crystal, space group, system, method, remark, ΔE_sub [eV]
ordered Cd0.5Hg0.5Se0.25Te0.75, #25, "bromine incorporated on the tellurium sublattice (site 1 of 2), 1-in-12 replacement", r2SCAN+SOC, doubtful: it includes the strain energy of another functional's geometry, -0.2
ZrNi2Si2, I4/mmm, "Mn substituting for Ni, 1 in 10", MACE-MPA-0 (machine-learned potential), -, 0.7
Ca2Pd2Si, Fdd2, "Sc substituting for Ca, 1 in 12", r2SCAN+rVV10, doubtful: it includes the strain energy of another functional's geometry, 0.4
YSc4CuS8, #160, "phosphorus incorporated on the sulfur sublattice (next to 1 Cu and 3 Sc), 1-in-16 replacement", BEEF-vdW, doubtful: it includes the strain energy of another functional's geometry, 2.6
Zr2Sn, #194, "molybdenum incorporated on the zirconium sublattice (11-fold site), 1-in-24 replacement", PBEsol, -, 1.7
Mo4NiCuAl10, #47, "zinc incorporated on the aluminum sublattice (next to 6 Al, 2 Cu and 4 Mo), 1-in-20 replacement", r2SCAN+rVV10, doubtful: it includes the strain energy of another functional's geometry, 0.7
Rb2MgCdF6, P4/mmm, "O substituting for F (next to 2 Cd), 1 in 18", SevenNet-l3i5+D3(BJ) (machine-learned potential), -, 4.0
Y2PtSi3, #191, "germanium incorporated on the silicon sublattice, 1-in-12 replacement", AM05, doubtful: it includes the strain energy of another functional's geometry, 0.3
FePd6In, P4/mmm, "Cd substituting for In, 1 in 4", PBEsol, -, 0.7
trigonal silver fulminate (AgNCO), #148, "lithium incorporated on the silver sublattice, 1-in-6 replacement", PBEsol, -, -2.3
MnCo2Al, #225, "arsenic incorporated on the aluminum sublattice, 1-in-8 replacement", PBEsol, -, 0.3
ordered Cd0.75Hg0.25S, #215, "zinc incorporated on the mercury sublattice, 1-in-4 replacement", MS0, doubtful, -1.3
Pd9Au2Zn, #123, "copper incorporated on the palladium sublattice (site 1 of 4), 1-in-18 replacement", optB88-vdW, doubtful: it includes the strain energy of another functional's geometry, -0.1
K5CuSb2, #166, "silver incorporated on the copper sublattice, 1-in-4 replacement", GAM, doubtful: it includes the strain energy of another functional's geometry, -0.4
Ag2ZnSnS4, I-42m, "W substituting for Sn, 1 in 4", r2SCAN+rVV10, doubtful: it includes the strain energy of another functional's geometry, 1.2
Sr2Rh2Ga3, C2/m, "Ni substituting for Rh, 1 in 8", r2SCAN, -, 0.8
BaH2O7Cl2, #15, "bromine incorporated on the chlorine sublattice, 1-in-4 replacement", MACE-MPA-0 (machine-learned potential), -, 0.3
Ta4MoSi3C8, P3m1, "B substituting for C (site 4 of 8), 1 in 24", r2SCAN, -, 0.3
trirutile-type magnesium ditantalate, -, "germanium incorporated on the tantalum sublattice, 1-in-8 replacement", LDA, doubtful: it includes the strain energy of another functional's geometry, 6.3
UFe2B6, Immm, "Se substituting for B (3-fold site), 1 in 18", LDA, doubtful: it includes the strain energy of another functional's geometry, 5.4
Tl2PdFBr3, #38, "iodine incorporated on the bromine sublattice (site 1 of 2), 1-in-12 replacement", LDA, doubtful: it includes the strain energy of another functional's geometry, 0.4
MgP2H10O10, #2, "tellurium incorporated on the phosphorus sublattice, 1-in-4 replacement", r2SCAN+D3(BJ), -, 5.6
high-temperature Ru2Ge3, -, "sulfur incorporated on the germanium sublattice (5-fold site), 1-in-24 replacement", PBEsol, -, 1.4
Zr2InGa2, P4/mbm, "Al substituting for Ga, 1 in 12", PBEsol, -, 0.4